Simulation summary

orthorhombic aluminium tetraoxycarbide (space group Cmc21) / r2SCAN / net magnetization: 0.00 Bohr magnetons per atom
rhombohedral CdPb3Se4 (space group R-3m) / r2SCAN / net magnetization: 0.00 Bohr magnetons per atom
monoclinic SnGa2Mn2 (space group C2/m), (3 1 0) surface plane / r2SCAN / work function φ: 4.43 eV
monoclinic Th5As4Te (space group C2/m) / r2SCAN / E_form: -1.53 eV/atom
TiTa4W3 (space group Pmmm) / r2SCAN / E_form: -0.06 eV/atom
Lu(ClO4)3·3H2O (space group P-1) / r2SCAN+rVV10 / E_form: -0.81 eV/atom
monoclinic SnBeAsP (space group Cc), As-site Si / r2SCAN, against HSE06's band edges / donor ionization energy: 1.34 eV / EA − EV: 0.06 eV / min(ET − EV, EC − ET) for the deepest defect level: 0.06 eV
rhombohedral Co15Mn2Ho2 (space group R-3m), (10-11) surface plane / RPBE / Ead of H using RPBE: -0.13 eV / Ead of S using RPBE: -1.945 eV / RPBE adsorption energy difference E_ads(H) − E_ads(S): 1.82 eV
orthorhombic SnPd3La4 (space group Pmm2) / r2SCAN / volume: 27.4 Å^3/atom
orthorhombic Nb7B6C3 (space group Cmmm) / r2SCAN / K0: 296 GPa
tetragonal Bi2AlIn (space group I-42d), (1 0 0) surface plane / PBEsol / surface energy: 0.45 J m⁻²
monoclinic Ir8Fe3 (space group C2/m), (1 1 3) surface plane / r2SCAN / r2SCAN-calculated energy of nondissociative adsorption of H2O: -0.55 eV
rhombohedral TiHf3N4 (space group R-3m) / r2SCAN / E_surf for the lowest-energy termination of the most easily formed face in the N-rich limit: 1.53 J m⁻²
CClF3 (space group Cmc21) / r2SCAN+rVV10 / density: 2.28 g/cm^3 / energy above the lowest-energy combination of other phases: 19 meV/atom / cohesive energy: 3.92 eV/atom
trigonal Sn3AuSe2 (space group P-3m1) / r2SCAN+rVV10 / volume: 24.7 Å^3/atom
cubic magnesium telluride (space group F-43m), (1 0 0) surface plane / r2SCAN / surface energy: 0.55 J m⁻²